First-principles data

PET-OMat-S (machine-learned potential) predicts that tetragonal Ba2 O6 Ru1 Ti1 (space group P4/mmm) (biaxially strained by -1% in the (001) plane) has an energy relative to the unstrained cell of 2.508 meV/atom and a mean in-plane stress, positive in tension of -3.144 GPa.
PET-MAD-S 1.6 (machine-learned potential) gives orthorhombic ordered In0.5Ga0.5As0.5Sb0.5 (space group Pmm2) (ε_biax = +2.4% in the (100) plane, all other strains zero) an energy relative to the unstrained cell of 12.25 meV/atom and a mean in-plane stress, positive in tension of 2.726 GPa.
SevenNet-l3i5 (machine-learned potential) predicts that tetragonal Co2 Si2 Zr1 (space group I4/mmm) (biaxially strained by +2% in the (001) plane) has an energy relative to the unstrained cell of 7.877 meV/atom and a mean in-plane stress, positive in tension of 4.584 GPa.
LDA predicts that In2GaPAs2 (space group Cm) (+1% biaxial strain in the (001) plane) has an energy relative to the unstrained cell of 1.706 meV/atom and a mean in-plane stress, positive in tension of 1.076 GPa.